Computed values

Compound  Space group  System  Functional  Result
B20 RuGe  -  -  r2SCAN  net spin moment 0.00 μB per atom
hafnium zirconium oxide (HfZrO4)  P-1  -  r2SCAN+rVV10  mass density 8.01 g/cc; energy above the convex hull of competing phases 1 meV atom⁻¹; cohesive energy 7.85 eV/atom
LiLa2YTa2O8F4  P2/c  -  r2SCAN  modulus of rigidity 42 GPa; modulus of elasticity in tension 112 GPa
La4O5Te  P-3m1  (01-12)-oriented surface  r2SCAN  valence band maximum below the vacuum level 3.36 eV
Sc-Ag-Zn compound Sc2AgZn  Fm-3m  (111)-oriented surface  r2SCAN  vacuum work function 3.17 eV
(NH4)6Tl3Mg8RuF27  P1  -  HSE06  calculated smallest direct gap 4.18 eV; calculated band gap with SOC 3.98 eV
As7Cl3  P-3  -  r2SCAN+rVV10  volume 26.9 Å3/atom
strontium platinum oxide (Sr3PtO4)  Pmma  -  HSEsol  E_f -2.36 eV/atom
iridium aluminum germanide (IrAlGe)  F-43m  -  r2SCAN  calculated band gap 0.00 eV
CsTi3InSn4  P6/mmm  -  r2SCAN+rVV10  volume 25.1 Å3/atom
rock-salt TiN  Fm-3m  (100) surface, slab: large  BEEF-vdW, on RPBE's structures  ΔE_ads of H* (DFT, BEEF-vdW) 0.37 eV
lithium tin oxide (Li2SnO3)  C2/m  -  G0W0 with spin-orbit coupling  calculated band gap 6.02 eV